Computed values

When Li₁₀Zn₄O₉ (P4₂/nmc) ((001) plane strained biaxially by +0.5%) is calculated with PET-OMat-S (machine-learned potential), the strain energy is 0.282 meV per atom and the mean in-plane stress σ∥ (positive = tensile) is 0.914 GPa.
We ran PBEsol on C₁₃H₁₁Br₂N₂Sb (Cm) ((001) plane strained biaxially by +2%) and found that its strain energy is 0.267 meV per atom and its mean in-plane stress σ∥ (positive = tensile) is 0.141 GPa.
When Ti₃C₂As (P6₃/mmc) ((101̄0) plane strained biaxially by -2%) is calculated with PET-OMAD-S (machine-learned potential), the strain energy is 10.53 meV per atom and the mean in-plane stress σ∥ (positive = tensile) is -7.341 GPa.
We ran PET-MAD-S 1.6 (machine-learned potential) on LaAgIn₅ (P4/mmm) ((001) plane strained biaxially by -2.25%) and found that its strain energy is 4.407 meV per atom and its mean in-plane stress σ∥ (positive = tensile) is -1.191 GPa.